Formula & Space group & Case & Functional & Remark & Result \\
\hline
gas-phase dissociative electron attachment e⁻ + AsH2(OMe) → AsH(OMe)⁻ + H & - & - & PBE0-D3(BJ)//ωB97X-D3(BJ) & not checked against measurements & thermochemical threshold energy at 0 K 1.90 eV \\
bare Mo(110) & - & reaction Mo(CO)6 → Mo(CO)5* + CO* at a full inhibitor layer of butylamine (bound by BuNH2 → C4H10N* + ½ H2; 5.9 per nm²), 1.54 nm² cell & r2SCAN+rVV10 & not checked against measurements; the inhibitors move aside, over an unknown barrier; the top may be a constrained point on the way into the layer & transition-state energy (relative to the separated reactants) 2.68 eV; shift of the transition-state energy by the inhibitor (inhibited less uninhibited surface, each at its best site) 7.99 eV \\
sinoite (N2OSi2) & - & complex of a vacant oxygen site and a boron-on-silicon substitution, charge state -1 & r²SCAN & the vacancy's electrons may be shared out unevenly & Bader charge of Si (one atom 4.8 Å from the defect's centre) 3.12 e \\
monoclinic (P21/c) ZrO2 with Zn on 6.25% of the cation sites and compensating vacancies on 3.12% of the O sites & - & stress-free, one quasi-random Zr30Zn2O62 cell & r2SCAN+rVV10 & - & effective coordination number of Zn 5.2; mean bond length of Zn 2.075 Å; effective coordination number of Zr 6.6; mean bond length of Zr 2.135 Å; effective coordination number of O 3.4; mean bond length of O 2.133 Å \\
a-SiCN:H with 39 at.% H (modeled as Si36N22C28H54) & - & one Ar atom, lowest-energy site in one cell, centered 2.36 Å from the nearest atom of the pristine glass, shortest contact Ar–H 2.39 Å & rev-vdW-DF2 on r2SCAN+rVV10 geometries & not checked against measurements; the glass is a bond-switching model & solution energy (from the free gas, negative if bound) -0.05 eV \\
Ti(CH3C(CH2)CH3)CpCl2 adsorbed on Al-terminated Al3Ti(110) & - & - & rev-vdW-DF2 & some starts fell apart, so it may be short-lived & net Bader charge on the adsorbate -2.49 e; work function change on adsorption (one adsorbate per 1.87 nm²) -0.10 eV; highest harmonic wavenumber of the adsorbate 3137 cm-1 \\
amorphous indium gallium zinc oxide with an atomic ratio of In:Ga:Zn = 1:1:4 & - & O atom (bonded to 1 In and 3 Zn; 3.13 Å from the defect) at an O vacancy holding one H (charge +1; as H on metal; the missing O was bonded to 1 In, 1 Ga and 2 Zn; nearest metals Ga at 1.9 Å, Zn at 2.0 Å, In at 2.5 Å, Zn at 2.6 Å and Zn at 3.3 Å) & LAK on r2SCAN geometries & such values missed their lab check; a learned potential made the glass; the sign means little, as η is near 1 & quadrupole coupling C_Q of ¹⁷O 2.97 MHz \\
N_O in amorphous In-Ga oxide (In:Ga = 1:1) & - & at an O site originally bonded to Ga at 1.82 Å, In at 2.03 Å, Ga at 2.11 Å, Fermi level at the conduction band minimum, against ½N2 and ½O2 & r²SCAN & a learned potential made the glass; not checked against measurements, and a related check on crystals missed; one site in one model; includes a lasting rearrangement of the glass & formation energy (charge -1) 3.86 eV \\
a-SiO2 with an OH site density of 4.1 sites/nm² & - & reaction O-[C4H12NSi]* + Ta(NMe2)5 → O-Ta(NMe2)4* + [C4H12NSi]NMe2 (Ta(NMe2)5 = pentakis(dimethylamido)tantalum) at a full inhibitor layer of bis(dimethylamino)dimethylsilane (bound by SiMe2(NMe2)2 + H* → SiC4H12N* + C2H7N; 2.1 per nm²), less one molecule per cell,, surface cell area 1.45 nm² & r2SCAN+rVV10 & not checked against measurements; one patch of a glass that a learned potential made; the reference layer relaxed to a lower form; the slab has a lower form & reaction energy (from the separated reactants to the adsorbed products) 0.12 eV; reaction energy (from the separated reactants to the separated products) -0.01 eV \\
HfPV & Pnma & relaxed using the r2SCAN functional, b the shortest axis and c the longest & PBEsol & - & product ρλ of resistivity and mean free path (constant mean free path, along a) 17.4 ×10⁻¹⁶ Ω m²; product ρλ of resistivity and mean free path (constant mean free path, along b) 23.6 ×10⁻¹⁶ Ω m²; product ρλ of resistivity and mean free path (constant mean free path, along c) 18.8 ×10⁻¹⁶ Ω m²; product ρλ of resistivity and mean free path (constant mean free path, from the conductivity's mean over directions) 19.6 ×10⁻¹⁶ Ω m² \\
aqueous acid attack by H3O⁺ on cluster-modeled B2O3 (B(OH)2-OB(OH)2) with hydrolytic B-O bond rupture & - & with 3 extra explicit water molecules and 1 M etchant, via an associative route & r2SCAN-D4/SMD//B3LYP-D4 & this method missed its lab check; the change with temperature is unreliable; probably too high, as the hydronium must stay beside the bond & log10 of the Eyring rate per bond in s⁻¹ (80 °C, 1 mol/L of etchant) 2.5; log10 of the Eyring rate per bond in s⁻¹ (160 °C, 1 mol/L of etchant) 2.6 \\
HfO4Zr & Pc & complex of a vacant oxygen site and a gallium-on-hafnium substitution, polar orthorhombic phase, Hf and Zr in alternate (001) planes, charge +1, on the O site with 2 Hf at 2.04 to 2.14 Å and 1 Zr at 2.17 Å, atom: O with 1 Ga at 1.96 Å, 2 Zr at 2.20 to 2.33 Å and 1 Hf at 2.44 Å, 2.0 Å from the defect & r2SCAN ΔSCF & such values missed their lab check & core-level O 1s binding-energy shift (relative to the same site in the perfect crystal) 0.22 eV; core-level O 1s binding-energy shift (relative to the mean over O's sites in the perfect crystal) 0.44 eV; initial-state part of the O 1s shift (relative to the same site in the perfect crystal) 0.42 eV; final-state (screening) part of the O 1s shift (relative to the same site in the perfect crystal) -0.20 eV \\
gaseous SiH2(C2H4) & - & - & PBE0-D3(BJ) & - & dipole moment 0.10 D; HOMO energy -6.91 eV; calculated HOMO-LUMO gap 6.81 eV; zero-point energy 182.4 kJ/mol; standard entropy at 298 K 266 J/(mol K); harmonic wavenumber of the strongest infrared band 2271 cm-1 \\
bare C54-phase TiSi2(001) & - & C atom (bonded to 3 H and C; one of 2 alike) of intact adsorbed iPrOH, coverage = 0.64/nm2 & r2SCAN+rVV10 & the thin slab distorts; the surface is metastable, as it has a lower form & bond length C-H 1.09 Å; bond length C-C 1.51 Å; height above the adsorbate-free surface's top heavy atom 3.9 Å \\
ILa & P63/mmc & structure optimized with r2SCAN & HSE06 & the structure isn't fully relaxed; without dispersion, so weakly bound layers or chains may lie too far apart & mean Fermi velocity 5.88 ×10⁵ m/s \\
SiZr2 & I4/mcm & zirconium self-interstitial & RPBE + transition-state theory with r2SCAN vibrations & the same calculation in r2SCAN missed its lab check on diffusion in compounds; a lower path may exist & log10 of the defect's own diffusion coefficient in cm²/s at 300 °C (in the basal plane) -4.2 \\
gaseous SiHFBrI & - & name: bromofluoroiodosilane & ωB97M-V//ωB97X-D3(BJ) & - & change in the cation's energy on relaxing from the neutral's geometry -0.38 eV \\
gaseous Rh(Me-amd)(CO)⁻ & - & doublet, anion of: carbonyl(N,N'-dimethylacetamidinato)rhodium & ωB97X-D3(BJ) & - & Hirshfeld charge on the Rh atom -0.05 e; Hirshfeld charge on the N,N'-dimethylacetamidinato ligand -0.54 e; Hirshfeld charge on the carbonyl ligand -0.42 e; Hirshfeld spin population on the Rh atom 0.87; Hirshfeld spin population on the N,N'-dimethylacetamidinato ligand 0.09; Hirshfeld spin population on the carbonyl ligand 0.04 \\
tetragonal (P42/nmc) Hf0.5Zr0.5O2 with Ce on 12.5% of the cation sites & - & clamped to the polar phase's (111) plane at 0% biaxial strain, in its own lowest orientation, one quasi-random Hf14Zr14Ce4O64 cell & LDA & the same calculation in r2SCAN+rVV10 missed its lab check & mean static permittivity (at fixed strain) 44.5; static permittivity normal to the film (at fixed strain, with its fourfold axis at about 55° to the film's normal) 43.8; lowest principal static permittivity (at fixed strain) 23.1; middle principal static permittivity (at fixed strain) 49.6; highest principal static permittivity (at fixed strain) 61.0 \\
pseudomorphic Nb on Ir(110) & - & - & r2SCAN+rVV10 & this method missed its lab check on wetting & energy per atom to add monolayer 1 from the unstrained bulk metal (negative if it wets) -1.29 eV; energy per atom to add monolayer 2 from the unstrained bulk metal 0.38 eV; energy per atom to add monolayer 3 from the unstrained bulk metal 0.17 eV; change in surface energy from the first monolayer, against the bulk metal -1.99 J/m²; binding energy per atom of the first monolayer against free atoms (positive if bound) 8.05 eV; energy per atom to bury the first monolayer under the substrate's top layer -0.35 eV \\
the gas-phase reaction OCHNCO → NHCO + CO & - & - & ωB97M(2)//PBE0-D3(BJ) & the same calculation in ωB97M-V missed its lab check on main-group barriers & activation enthalpy at 298 K (one step) 227.6 kJ/mol \\
Ir & Fm-3m & step along [010] on the (100) surface, obtained from the unreconstructed stepped (701) surface with single-layer steps and 13.4 Å terraces & LDA on rescaled PBEsol geometries & such dipoles came out smaller than the few measured ones & step dipole moment per period (positive if it lowers the work function) 0.255 D \\
bare alpha-Al2O3 (0001) & - & Cl atom (bonded to Al of the surface) of reacted NbCl5 (split into Cl4Nb (on Al and O) and Cl (on Al)), coverage = 0.73/nm2 & r2SCAN ΔSCF on r2SCAN+rVV10 geometries & its lab check passed, but had no case like this; other products may be lower & core-level Cl 2p3/2 binding energy (from the vacuum level of the adsorbate-free surface, calibrated to one measured line) 202.97 eV \\
H2O impurity (one molecule, intact or as two OH) in amorphous 1:1:2 In-Ga-Zn oxide & - & at a site beside a void where it rests at charge 0 as two hydroxyls, with O bonded to Ga at 1.88 Å, In at 2.18 Å, and O bonded to Zn at 1.99 Å, Ga at 2.06 Å, Zn at 2.09 Å, Fermi level at the conduction band minimum, against water vapour & HSE06 & a learned potential made the glass; not checked against measurements, and a related check on crystals missed; without dispersion; one site in one model & formation energy (charge 0) -0.47 eV \\